First-principles data

Crystal, Case, Functional, Shortest Ti(adsorbate)-Ru(surface) bond length [Å], Shortest F(adsorbate)-Ru(surface) bond length [Å], "Largest Ti-F bond length change, adsorbed minus free molecule [Å]"
"TiF4 on unpassivated, bare Ru(0001)", molecularly adsorbed at 0.99 per nm², r²SCAN+rVV10, 2.47, 2.13, 0.187